Within ωB97X-D3(BJ), the post-reaction complex for the gas-phase ligand metathesis Ti(C2H5)Cl3 + Zn(C2H5)2 → Ti(C2H5)2Cl2 + Zn(C2H5)Cl (singlet state) is found to have a scissile Ti–Cl bond distance of 2.48 Å, a Ti-Cl Mayer bond order (bond broken by the reaction) of 0.58, a scissile Zn–C bond distance of 4.59 Å, a Zn-C Mayer bond order (bond broken by the reaction) of 0.00, a Ti-C internuclear distance for the bond formed in going from reactants to products of 2.04 Å and a titanium-carbon bond order from Mayer analysis for the bond that the reaction forms of 1.14. a ferroelectric Pca2_1 HfO2(111) film sandwiched between Co(0001) electrodes under short-circuit conditions (abrupt-interface single-domain slab with 6 cation planes, film lattice imposed in plane on hcp Co, zero of polarization at cubic fluorite) was studied in r²SCAN+rVV10 (remark: not checked against measurements; an electrode reconstructed), where its out-of-plane electric field in the film (negative when opposite to the polarization) equals 0.9 MV/cm. a Si dangling bond (backed by three O) near the interface of SiO2 on Si0.75Ge0.25(001) strained to Si (3.6 Å into the amorphous SiO2 from interface 2, total charge 0, reaction: Si• + NH3 → Si-NH2 + H) was studied in r2SCAN (remark: one path at one site in one model; the bonds that change differ from those named; an end point may not be fully relaxed; not checked against measurements), where its transition-state energy relative to the isolated neutral dangling bond and gas-phase NH3 equals -0.12 eV. Within r²SCAN with HSE06 band edges, Re on Mg's site in MgZn7Se8 [F-43m] (an ordered alloy, with the pure elements as reservoirs) (remark: not checked against measurements) is found to have a defect formation energy with E_F halfway between the VBM and CBM of 5.34 eV and a favored charge state for the Fermi level at the gap center of 1 e. Within optB86b-vdW on r²SCAN geometries, vacancy-mediated migration of Mg in Sc-Al compound ScAl [Pm-3m] (at a Sc lattice site with a paired Sc vacancy, rich limits bounded by the pure elements or by spontaneously forming vacancies, no competing compounds included) (remark: the same calculation in r2SCAN missed its lab check; the whole cell distorts, so it may depend on the cell's size; an upper bound; diffusion in real samples may be far faster) is found to have a diffusion activation energy at the equilibrium vacancy concentration under Sc-rich conditions of 2.65 eV and a diffusion activation energy at the equilibrium vacancy concentration under Al-rich conditions of 1.70 eV. An ordered monolayer of the amine C4H11N (R-NH2 → RNH2*, R = butyl) on bare hexagonal La2O3(0001) (molecular coverage 4.99 nm⁻², 2 per periodic cell) was studied in r²SCAN+rVV10 on rev-vdW-DF2 geometries (remark: this kind of calculation missed its lab check; such changes were mostly too negative), where its work function change upon coating (vacuum level shift, no band bending) equals -1.44 eV. a Ga vacancy near the interface of SiO2 on the polar faces of Al0.25Ga0.75N (0.8 Å into the Al0.25Ga0.75N from interface 1, the metal face, (0001), of Al0.25Ga0.75N against SiO2, at a site bonded to 3 N + 1 O, Fermi level at the VBM of Al0.25Ga0.75N, against α-Ga) was studied in HSE06 (remark: one site in one model; includes a wider rearrangement of the stack; a hybrid's energy for a metal is a doubtful reference; not checked against measurements), where its formation energy of the +2 charge state equals 2.13 eV, its formation energy of the +1 charge state equals 4.11 eV, its formation energy of the 0 charge state equals 6.37 eV and its formation energy of the -2 charge state equals 10.69 eV. Within PBEsol on r²SCAN geometries, interstitial Ru (Ru_{i}) diffusion in nickel silicide (Ni3Si) [Pm-3m] (remark: not checked against measurements) is found to have a ΔE (true interstitial − most stable form, on a host atom's site) of 1.05 eV. Within HISS + transition-state theory with r²SCAN prefactors, hydrogen interstitial defect in amorphous In-Ga-Zn oxide of metal composition In:Ga:Zn = 3:1:2 (168-atom model no. 5) (remark: a learned potential made the glass; the activation energy is too high, to judge by measurements) is found to have a log10 of the pre-exponential factor of the diffusion coefficient in cm²/s, q = +1, from 100 to 400 °C of -1.6. dissociative electron attachment to gas-phase BCl2(NiPr2) forming NiPr2⁻ and BCl2 was studied in ωB97M-V//ωB97X-D3(BJ) (remark: not checked against measurements), where its reaction threshold energy from thermochemistry at 0 K equals 4.56 eV. Intact adsorbed hexafluorobutadiene on bare β-Si3N4(0001) (coverage 0.67 per nm²) was studied in r²SCAN on r²SCAN+rVV10 geometries (remark: the surface is metastable, as it has a lower form; at best metastable, as a reacted form is lower), where its vacuum level with the adsorbate relative to that of the adsorbate-free surface equals -0.32 eV. Within PBEsol on HSE06 geometries, a Be–Mn defect pair (Be_{Ga}–Mn_{Ga}) in gallium nitride (GaN) (charge +1, spin 1, about Cs symmetry, nucleus: Ga with 4 N at 1.93 to 2.01 Å, 3.2 Å from the atom with the most spin, mean of 2 alike) (remark: the isotropic part lacks core polarization) is found to have a ⁶⁹Ga isotropic hyperfine coupling of 22.3 MHz and a Ga-69 dipolar hyperfine constant A_dip (A∥ = A_iso + 2A_dip) of 2.54 MHz. Within HISS, V_O near the a-HfO2/a-Al2O3 interface (distance to interface 1 = 1.9 Å, in a-Al2O3, Al coordination number 3) (remark: one site in one model; not converged with the cell's size; a lower structure may be missing; the same calculation in HSE06 missed its lab check) is found to have an effective correlation energy U (negative for negative-U behavior), charge state +1 of -0.81 eV. Within ωB97M-V/SMD//B3LYP-D4, the aqueous cleavage of the Si-C bond of SiH-CH2 at a corner of the cage Si4(CH2)6, whose other corners bear H (a cluster model of SiC) by HF (microsolvated by 3 additional H2O, c(etchant) = 1 mol/L, direct path without an adduct) (remark: this method missed its lab check; the change with temperature is unreliable) is found to have a Gibbs free energy barrier at 80 °C (largest rise from the reactants or any preceding minimum) of 192.4 kJ/mol and a log10 of the Eyring rate constant per bond (s⁻¹) at 80 °C and 1 M etchant of -15.6. Within LAK + Landauer transport, Ru in place of Si at the (131) twin boundary in C54-phase TiSi2 (solute density 1.37 per nm², axis labels chosen so that a < b < c) (remark: the same calculation in r2SCAN missed its lab check on pure metals' clean boundaries; may not be converged) is found to have a RA_doped − RA_clean of 0.11 fΩ m², a resistance-area product of 2.01 fΩ m², a mean probability of electron backscattering at the interface of 55.9 % and a Landauer conductance divided by cross-sectional area of 0.2773 ×10¹⁵ S/m². Within r²SCAN+rVV10, the etch step (*GeF)(*Si)2SiF + F2(g) → (*GeF)(*Si)SiF2 + *SiF (F2 breaking the Si-Si back bond) on F/Si0.5Ge0.5(100)-(2×1) at a coverage of one F on each dimer atom (initial d(Si–F) = 1.59 Å, d(Si–Si) = 2.35 and 2.35 Å, d(Si–Ge) = 2.47 Å at the reacting Si, 2.35 Å bond cleaved, 1.22 nm² supercell) (remark: one random arrangement of the alloy) is found to have a change in outward dipole moment per cell after the reaction step and removal of any gaseous product, relative to the surface before the step of -0.03 e Å. An O atom (bonded to 3 In and 1 Zn; 3.78 Å from the defect) at interstitial H (charge -1; as H on metal; nearest metals In at 1.8 Å, In at 1.8 Å, In at 3.2 Å, In at 3.5 Å and In at 3.6 Å) in amorphous In-Zn oxide (In:Zn = 2:1) was studied in r2SCAN (remark: such values missed their lab check; a learned potential made the glass; usually not the lowest form at this charge; includes a lasting rearrangement of the glass; the sign means little, as η is near 1), where its ¹⁷O QCC (C_Q) equals 2.08 MHz and its EFG tensor asymmetry equals 0.93. A Cr atom occupying an Al lattice site (Cr_{Al}) in sapphire (Al2O3) (orientation-averaged, defect charge -1, spin moment 4 μ_B, neglecting scattering by free electrons and holes) was studied in PBEsol (partly with r²SCAN force constants) + T-matrix and Boltzmann transport (remark: the same calculation in r2SCAN missed its lab check on dopants that give free carriers; the defect's scattering is probably a little low; leaves out scattering by the defect's spin or reorientation; sensitive to a small gap between the defect's levels), where its defect concentration for a 10% reduction in lattice thermal conductivity at 300 K equals 3.8e+19 cm^-3 and its defect concentration for a 50% reduction in lattice thermal conductivity at 300 K equals 6.4e+20 cm^-3. Within binary-encounter-Bethe (BEB) theory on G0W0 levels//ωB97X-D3(BJ), gaseous SiH(NMe2)2 (name: bis(dimethylamido)hydridosilicon) (remark: this method missed its lab check) is found to have a maximum of the total ionization cross section σ_ion(E) for electron collisions of 21.3 Å². Within r²SCAN+rVV10, the band of the symmetric C-H stretch of CH3 bonded to Al (one mode per cell) at the reacting site after the step AlMe3 → AlMe2* + Me* on Ru(0001) + 1/4 ML O (hcp hollows, 2×2) (1.0 nm² per periodic cell) (remark: the product may have lower forms) is found to have a bond length averaged over the stretching bonds of 1.095 Å and a k_∥ (Cartesian, interatomic, along the bond) of 29.9 eV/Å². Within LAK with a full core hole on r²SCAN geometries, the mean spectrum of 8 random O atoms in amorphous In-Ga-Zn-O (In:Ga:Zn = 3:2:1) (pristine, quenched model 3, 1 eV broadening, energies calibrated against the measured ZnO peak) (remark: such values missed their lab check; a learned potential made the glass) is found to have an O K-edge absorption onset at a cross section of 0.25 Mb of 532.00 eV, a centre of gravity of the oxygen K-edge X-ray absorption spectrum over 528–548 eV of 538.54 eV, an O K-edge NEXAFS peak position (1st of 2) of 534.0 eV and an E_peak (O K-edge XAS, 2nd of 2 peaks) of 538.2 eV. Within HSE06 on r²SCAN+rVV10 geometries, layered hexagonal (held flat) AlN with Ca on 8.33% of the cation sites and Hf on 8.33% of the cation sites (clamped to the wurtzite phase's (0001) plane at -1% biaxial strain, one quasi-random Al40Ca4Hf4N48 cell) (remark: not checked against measurements) is found to have a total energy difference with respect to the wurtzite-phase film of 433.9 meV per formula unit. Within r2SCAN, diffusion of the pair of substitutional P and a vacancy on Ni sites along the Σ5 (310)[001] symmetric tilt grain boundary in CsCl-type NiAl (remark: not checked against measurements; a lower path may exist) is found to have a [001] migration barrier of 1.38 eV. Within RPBE on r²SCAN geometries, vacancy-mediated migration of Os in Ru-Al compound RuAl [Pm-3m] (at an Al lattice site with a paired Al vacancy, rich limits bounded by the pure elements or by spontaneously forming vacancies, no competing compounds included) (remark: the same calculation in r2SCAN missed its lab check; an upper bound; a lower path may be missing; the vacancy wasn't relaxed in its final electronic state; diffusion in real samples may be far faster) is found to have a diffusion activation energy at the equilibrium vacancy concentration under Ru-rich conditions of 5.68 eV and a diffusion activation energy at the equilibrium vacancy concentration under Al-rich conditions of 6.95 eV. Within r2SCAN, an O atom (bonded to 1 Ga and 3 Zn; 2.85 Å from the defect) at an O vacancy with one H 3.9 Å away (charge -1; as H on metal; the missing O was bonded to 3 Ga; the metals nearest to the vacant site are Ga at 1.3 Å, Ga at 1.5 Å, Zn at 1.8 Å, Zn at 3.2 Å and Zn at 3.3 Å) in gallium zinc oxide (amorphous, 1 Ga per 1 Zn) (remark: such values missed their lab check; a learned potential made the glass; metals trap two of the electrons) is found to have a ¹⁷O QCC (C_Q) of 2.92 MHz and an EFG tensor asymmetry of 0.42. A C atom (bonded to 2 C and Si) of intact adsorbed SiPh(OMe)3 on bare Cu(111) surface (0.67 nm⁻² coverage) was studied in RPBE ΔSCF on r²SCAN+rVV10 geometries (remark: its lab check passed, but had no case like this), where its E_B(C 1s) (E_F = 0, calibrated to one experimental line) equals 284.15 eV. An ordered monolayer of the phosphonic acid C8H19O3P (R-PO(OH)2 → RPO3H* + H*, R = octyl, H* on a surface anion) on clean β-Ga2O3(010) (molecular coverage 1.46 nm⁻², 1 per periodic cell) was studied in rev-vdW-DF2 (remark: this kind of calculation missed its lab check; such tilts were far too large; protons moved, so the layer isn't quite the equation's product), where its chain tilt angle from the surface normal equals 98 °. polar orthorhombic Hf0.25Zr0.75O2 (space group 29) with cation-site Gd at 6.25% and compensating O vacancies on 1.56% of the O sublattice (fully relaxed, single Zr23Hf7Gd2O63 SQS) was studied in r²SCAN+rVV10, where its mean net Bader charge of Gd equals 2.20 e, its mean net Bader charge of Zr equals 2.69 e, its mean net Bader charge of Hf equals 2.72 e and its mean net Bader charge of O equals -1.35 e. Within r²SCAN+rVV10, a freestanding (010)-oriented Hf0.5Zr0.5O2 thin film 6 cation layers thick, cut from the ferroelectric orthorhombic Pca2_1 phase (polarization along the c axis, alternating Hf/Zr layers, coverage of 3 H2O per 27 Å² on each surface) (remark: not checked against measurements; some molecules are loosely bound and turn easily; sensitive to the arrangement of H) is found to have an absolute vacuum-level difference between the two surfaces of 0.06 eV. Within HSE06 ΔSCF on r²SCAN+rVV10 geometries, a C atom (bonded to 3 H and Si; one of 3 alike) of intact adsorbed SiMe3F on OH-terminated amorphous HfO2 (6.7 OH nm⁻²) (0.84 nm⁻² coverage) (remark: its lab check passed, but had no case like this; one small patch, and a learned potential made the glass) is found to have an E_B(C 1s) (adsorbate-free surface E_vac = 0, calibrated to one experimental line) of 289.35 eV. Within r²SCAN on r²SCAN+rVV10 geometries, a surface O atom (bonded to Ta, and to Hf of the adsorbate; 1.0 Å below the adsorbate-free surface's top heavy atom) beside the adsorbed product of the step O-H* + O-Hf(NMe2)3* → (O)2Hf(NMe2)2* + HNMe2 (earlier: Hf(NMe2)4 binds at O-H and loses NMe2 as HNMe2) on OH-terminated amorphous Ta2O5 (4.7 OH nm⁻²) (0.79 nm⁻² coverage) (remark: one small patch, and a learned potential made the glass; the surface is metastable, as it has a lower form; the product may have lower forms) is found to have a ground-state q_Bader(O) of -1.18 e and an atoms-in-molecules (AIM) charge on O with the core vacancy present and its charge counted of -0.72 e. Vacancy-mediated migration of Y in Cu-Al compound CuAl2 [I4/mcm] (on the Al sublattice, in a pair with one Al vacancy) was studied in r2SCAN, where its magnetic moment of Y in the lowest-energy state equals 0 Bohr magnetons, its defect relaxation volume in the ground state equals 1.1 Å³, its shortest Y-Al distance in the lowest-energy state equals 2.93 Å and its shortest Y-Cu distance in the lowest-energy state equals 3.19 Å.